DFT results

monoclinic Bi2NiSnO6 (P21/c) by r2SCAN+U => shear modulus 64.1 GPa, Young's modulus 170 GPa, Poisson ratio 0.32, density 9.05 g/cm³, hydrostatic bulk modulus 159 GPa, universal anisotropy index 0.18
Sc5AgIn4 (P4/mmm) by DFT-r2SCAN => shear modulus 32.8 GPa, Young's modulus 85.7 GPa, Poisson ratio 0.31, density 6.01 g/cm³, hydrostatic bulk modulus 73.7 GPa, universal anisotropy index 3.0
hexagonal Ca3Cu8Sn4 (P63mc) by DFT-r2SCAN => shear modulus 35.7 GPa, Young's modulus 93.2 GPa, Poisson ratio 0.30, density 6.67 g/cm³, hydrostatic bulk modulus 79.0 GPa, universal anisotropy index 0.17
tetragonal SrFeCoP2 (I-4m2) by DFT-r2SCAN => shear modulus 65.5 GPa, Young's modulus 162 GPa, Poisson ratio 0.24, density 5.38 g/cm³, hydrostatic bulk modulus 98.3 GPa, universal anisotropy index 0.84